Computed values

crystal & space group & functional & mean density of states in a window of roughly ±0.4 eV centred on E$_F$ [states/eV per atom] \\
\hline
La8CuSn2 & P-1 & SG4 & 1.167 \\